Simulation summary

1. triclinic HgPF$_{6}$Br (P1), isolated sheet, 2 layers: PBEsol+D3 (remark: doubtful) E$_{vac}$ − E$_{VBM}$ 9.8 eV
2. CaGeSeO6 (P312), (11-20) surface, 7.3 Å film: r²SCAN+D3(BJ) E$_{vac}$ − E$_{VBM}$ 7.4 eV